First-principles data

Ba3SnTi2O9 (P4/mmm) / DFT (PBE) / lattice constant a 4.084 Å / lattice constant c 12.21 Å / density 6.283 g/cm³ / mean distance to the nearest neighbour 2.184 Å / shortest distance from Ti to its first shell of neighbours 1.978 Å / longest distance from Ti to its first shell of neighbours 2.042 Å
Sm4Co2Cd3P6 (Cmcm) / DFT (PBE) / lattice constant a 4.000 Å / lattice constant b 20.30 Å / lattice constant c 15.16 Å